Calculated properties

LDA+U run on tetragonal V8O (space group P42/mnm) finished: mean density of states in a window of roughly ±0.4 eV centred on EF = 0.933 states/eV per atom
mBEEF run on tetragonal CrGaAl2 (space group I4/mmm) finished: mean density of states in a window of roughly ±0.4 eV centred on EF = 0.281 states/eV per atom, maximum local spin moment = 2.865 μB
r2SCAN+SOC run on rhombohedral Hf2GaC (space group R3m), Si substitutional on Ga (Si_Ga), 1 in 7 finished: mean density of states in a window of roughly ±0.4 eV centred on EF = 0.308 states/eV per atom
HSE12 run on Co2AgCu2 (space group P3m1) finished: mean density of states in a window of roughly ±0.4 eV centred on EF = 0.252 states/eV per atom, spin polarisation of the electronic states near the Fermi level = -16.99 %, maximum local spin moment = 2.253 μB
DFT-HSE06 run on cubic PdCuAl2 (space group Fm-3m), Au substitutional on Pd (Au_Pd), 1 in 8 finished: mean density of states in a window of roughly ±0.4 eV centred on EF = 0.169 states/eV per atom
DFT (LDA) run on InAl5N4P2 (space group Cm) finished: mean density of states in a window of roughly ±0.4 eV centred on EF = 0.050 states/eV per atom
DFT-HSE06 run on tetragonal Hf2Ta3Nb2C7 (space group I4mm), N substitutional on C (N_C) (site 6 of 7), 14.3% N finished: mean density of states in a window of roughly ±0.4 eV centred on EF = 0.239 states/eV per atom
DFT-r2SCAN run on TaMo3Se8 (space group Pmm2), P substituting for Se (site 3 of 4), 1 in 16 (remark: doubtful: the cells may differ in a second way, such as a distortion that only some of them made, so their differences needn't come from the stated change) finished: mean density of states in a window of roughly ±0.4 eV centred on EF = 0.373 states/eV per atom